## ScGa4AlP6 [P3m1]
r²SCAN results
static dielectric constant: 12